Formula	Symmetry	Theory	Remark	Result
KCl(100) (Fm-3m) on a K2PtS2(001) (Immm) substrate	-	r²SCAN+rVV10 with HSE06 band edges	-	VBO (film relative to the substrate) -3.35 eV; CBO (film relative to the substrate) 0.834 eV
Ti3InN(100) (Pm-3m)/MgGeP2(001) (I-42d)	-	r²SCAN+rVV10 with HSE06 band edges	this method failed a lab check: a barrier's change between two metals on one substrate	barrier height ΦBn 1.17 eV; barrier height ΦBp 0.920 eV
Na3CuTa4O12	P-4m2	r²SCAN	-	mass density 7.63 g/cm^3; E_compound − E_competing phases 37 meV/atom; E_coh 6.38 eV/atom
SrHfO3(010) (Pnma) on a LiF(100) (Fm-3m) substrate	-	r²SCAN+rVV10 with HSE06 band edges	-	VBO (film relative to the substrate) 3.01 eV; CBO (film relative to the substrate) -3.09 eV
TiSe2(0001) (P-3m1)/BeTe(100) (F-43m)	-	r²SCAN+rVV10 with HSE06 band edges	this method failed a lab check: a barrier's change between two metals on one substrate	barrier height ΦBn 2.38 eV; barrier height ΦBp 0.00657 eV
Hf(10-10) (P6_3/mmc) on TmTl(111) (Pm-3m), lattice match 3	-	r²SCAN+rVV10	-	work of interfacial separation 2.58 J/m2; shortest nearest-neighbor distance across the interface 2.96 angstrom; interfacial contact potential 1.01 eV
V2ReCo	Fm-3m, No. 225	r²SCAN	-	mass density 11.10 g/cm^3; E_compound − E_competing phases 49 meV/atom; E_coh 5.66 eV/atom; electronic DOS g(EF) 0.40 per eV per atom
Ni3In	P63/mmc	GGA-PBEsol	-	incompressibility 175 GPa
NaSbO3/PbTi0.25Ge0.75O3 heterostructure, coherently strained to (001)-oriented LSAT	-	a dielectric-dependent hybrid + spin-orbit coupling	this method failed a lab check: barrier for electrons	CBO (second layer relative to the first layer) 0.950 eV
CsRb2YNb2O8	P-3m1, No. 164	G0W0@r²SCAN (with r²SCAN's spin-orbit coupling added)	-	calculated spin-orbit-corrected G0W0 minimum direct gap 6.99 eV; calculated difference between the direct and fundamental band gaps (G0W0+SOC) 0.08 eV
Ti5Re2B6	Cmmm, No. 65	r²SCAN	-	mass density 8.19 g/cm^3; E_compound − E_competing phases 23 meV/atom; E_coh 6.75 eV/atom; electronic DOS g(EF) 0.30 per eV per atom
In(110) (I4/mmm) on MgSiAs2(101) (I-42d), lattice match 2	-	r²SCAN+rVV10	this method failed a lab check: work of separation	work of interfacial separation 0.982 J/m2
WSe2(0001) (P6_3/mmc) on a BAs(111)B (F-43m) substrate	-	r²SCAN+rVV10 with HSE06 band edges	-	VBO (film relative to the substrate) -0.359 eV; CBO (film relative to the substrate) -0.698 eV
Zr3Ta2SiB8	P-6m2, No. 187	r²SCAN	-	mean atomic volume 10.8 Å^3/atom
In0.125Ga0.875As0.1875Sb0.8125/In0.25Al0.625Ga0.125Sb on GaSb(001)	-	HSE06 + spin-orbit coupling	-	CBO (second layer relative to the first layer) 0.739 eV; VBO (first layer relative to the second layer) 0.116 eV; calculated band gap of the first layer 0.355 eV; calculated band gap of the second layer 1.21 eV
Si(110) (Fd-3m) on La2Hf2O7(110) (Fd-3m)	-	r²SCAN+rVV10	-	work of interfacial separation 1.34 J/m2; shortest nearest-neighbor distance across the interface 1.72 angstrom; interface dipole potential step ΔV 2.06 eV
Fm-3m HfN(100) on Fm-3m Cu(100)	-	r²SCAN+rVV10	-	work of interfacial separation 2.44 J/m2; shortest nearest-neighbor distance across the interface 2.32 angstrom; interfacial contact potential -2.48 eV
SiS2(010) (Ibam) on a Cu3NbS4(100) (P-43m) substrate	-	r²SCAN+rVV10 with HSE06 band edges	-	VBO (film relative to the substrate) -1.75 eV; CBO (film relative to the substrate) -0.452 eV
Pd3Sn(110) (Pm-3m)/BAs(110) (F-43m)	-	r²SCAN+rVV10 with HSE06 band edges	this method failed a lab check: a barrier's change between two metals on one substrate	barrier height ΦBn 1.44 eV; barrier height ΦBp 0.315 eV
HoRh(100) (Pm-3m) on SrTe(100) (Fm-3m)	-	r²SCAN+rVV10	-	shortest nearest-neighbor distance across the interface 2.96 angstrom; interface dipole potential step ΔV 1.42 eV
Fm-3m BaO(100) on Pca21 Bi2MoO6(100)	-	r²SCAN+rVV10 with HSE06 band edges	-	VBO (film relative to the substrate) 0.983 eV; CBO (film relative to the substrate) 1.16 eV
BaTiO3(11-20) (R3m) on InS(010) (Pnnm)	-	r²SCAN+rVV10	-	work of interfacial separation 1.03 J/m2; shortest nearest-neighbor distance across the interface 2.13 angstrom; interface dipole potential step ΔV -2.37 eV
P63/mmc V2GaC(0001) on F-43m GaAs(111)B	-	r²SCAN+rVV10	-	shortest nearest-neighbor distance across the interface 2.47 angstrom; interface dipole potential step ΔV -0.422 eV
NbN(100) (Fm-3m) on LiBr(100) (Fm-3m)	-	r²SCAN+rVV10	this method failed a lab check: work of separation	work of interfacial separation 0.401 J/m2